Calculated properties

Crystal; Symmetry; Theory; Remark; Result
V2OF7; Cm, monoclinic; r2SCAN+U+rVV10; without LO-TO splitting; highest-frequency Γ mode without LO–TO splitting 1097 1/cm
SrRh2(SeO3)4; P2/m, monoclinic; r²SCAN; -; "one-dimensional rms displacement of Sr atoms at 298 K 0.092 Å; one-dimensional rms displacement of Rh atoms at 298 K 0.069 Å; one-dimensional rms displacement of Se atoms at 298 K 0.078 Å; one-dimensional rms displacement of O atoms at 298 K 0.103 Å"